{"compound": "AgRh2Si(110) slab", "space_group": "P4/mmm", "system": "8.1 Å film", "method": "r2SCAN+SOC", "electronic DOS in a window of about ±0.2 eV centered on the Fermi energy [states/eV per atom]": 0.696}
{"compound": "La4Y4Sc", "space_group": "I4/mmm", "system": "(100) surface, 10.6 Å film", "method": "r2SCAN meta-GGA", "electronic DOS in a window of about ±0.2 eV centered on the Fermi energy [states/eV per atom]": 1.772}
{"compound": "MnNiS4", "space_group": "C2/m", "system": "two-dimensional (2D) nanosheet, 1 layer", "method": "DFT-LDA", "electronic DOS in a window of about ±0.2 eV centered on the Fermi energy [states/eV per atom]": 0.380, "largest on-site spin moment [μ_B]": 2.594}
{"compound": "N2NbTa(10-10) slab", "space_group": "P-62m", "system": "10.3 Å film", "method": "HSE12", "electronic DOS in a window of about ±0.2 eV centered on the Fermi energy [states/eV per atom]": 0.197}